Crystal & Symmetry & System & Functional & Remark & Result & experiment \\
\hline
Pt2Mo-type VNi2 & Immm & (001) surface, 11.3 Å film & DFT (PBE) & - & N(E) within ~0.2 eV of EF 1.196 states/eV per atom & - \\
C & Fmmm & sheet, 3 layers & rVV10 & - & work function Φ 4.3 eV & C (graphene): work function 4.5 eV (monolayer, pristine, undoped) \\
(110) CsCl-type ScRu surface & - & 13.6-Å-thick slab & DFT (PBEsol) & doubtful: it includes the strain energy of another functional's geometry & surface energy γ 2.2 J/m2 & - \\
W₂CoB₂ & Immm & - & DFT (PBEsol) & - & heat of formation -0.5 eV per atom & - \\